[r2SCAN+rVV10] trimethylsilylated α-cristobalite SiO2(101) (2.4 OSiMe3/nm², 2.4 OH/nm²), Cl atom (bonded to Al; one of 3 alike) of intact adsorbed AlCl3, at a coverage of 0.61/nm² (remark: one of several forms of this termination): bond length Cl-Al = 2.11 Å, height above the adsorbate-free surface's top heavy atom = -0.5 Å
[r2SCAN+rVV10] bare RuAl(110), Cl atom (bonded to Al and 2 Ru of the surface) of reacted BCl3 (split into BCl2 (on Ru) and Cl (on Al and Ru)), coverage 1.00 per nm² (remark: other products may be lower): bond length Cl-Al (to the surface) = 2.44 Å, shortest bond length Cl-Ru (to the surface) = 2.46 Å, longest bond length Cl-Ru (to the surface) = 2.47 Å, height above the adsorbate-free surface's top heavy atom = 1.9 Å